r2SCAN meta-GGA run on CaCoGa5 (P4/mmm) finished: ratio of absorption cross-section to particle volume for a small sphere suspended in water at wavelengths of 400 to 700 nm = 10 μm²/μm³, ratio of absorption cross-section to particle volume for a small sphere suspended in water at wavelengths of 700 to 1350 nm = 4.0 μm²/μm³